{"compound": "diamond cubic Si", "space_group": "Fd-3m", "system": "Al on Si's site next to a vacancy of Si, charge -1, spin 1, about D3d symmetry, nucleus: Si with 4 Si at 2.36 to 2.39 Å, 4.0 Å from the atom with the most spin, mean of 6 alike", "method": "PBEsol on HSE06 geometries", "remark": "the ground state is unsure; the isotropic part lacks core polarization", "A_iso(²⁹Si) [MHz]": -3.04, "axial spin-dipolar term b of the ²⁹Si A-tensor (A∥ = a_iso + 2b) [MHz]": -0.78}
{"compound": "beta-Si3N4", "space_group": "P63/m", "system": "Al on Si's site next to C on N's site, charge +1, spin 1/2, on the N site with 3 Si at a mean 1.73 Å, about C1 symmetry, nucleus: Si with 4 N at 1.67 to 1.96 Å, 2.86 Å from the atom with the most spin", "method": "r²SCAN on HSE06 geometries", "remark": "the isotropic part lacks core polarization", "A_iso(²⁹Si) [MHz]": -31.8, "axial spin-dipolar term b of the ²⁹Si A-tensor (A∥ = a_iso + 2b) [MHz]": -3.67}
{"compound": "low quartz (silica)", "system": "point defect Cr_Si, charge -2, spin 2, about C2 symmetry, nucleus: Si with 4 O at 1.55 to 1.65 Å, 3.12 Å from the atom with the most spin, mean of 2 alike", "method": "PBEsol on HSE06 geometries", "remark": "the isotropic part lacks core polarization", "A_iso(²⁹Si) [MHz]": -4.41, "axial spin-dipolar term b of the ²⁹Si A-tensor (A∥ = a_iso + 2b) [MHz]": -0.53}
{"compound": "4H-silicon carbide", "system": "point defect Co_i, 4H polytype, charge +1, spin 1, about C3v symmetry, nucleus: Si with 4 C at 1.86 to 1.93 Å and 1 Co at 2.52 Å, 2.52 Å from the atom with the most spin, mean of 3 alike", "method": "r²SCAN on HSE06 geometries", "remark": "the isotropic part lacks core polarization", "A_iso(²⁹Si) [MHz]": -7.37, "axial spin-dipolar term b of the ²⁹Si A-tensor (A∥ = a_iso + 2b) [MHz]": -0.83}